r2SCAN meta-GGA gives Heᵢ in Hf2 N11 Sc1 Ti6 (space group P1̄, no. 2) an E_bind (single He interstitial) of -0.92 eV, a relaxation volume of one He interstitial of 2.2 Å3 and a change in total magnetization of the cell upon insertion of one He atom of 0.00 Bohr magnetons.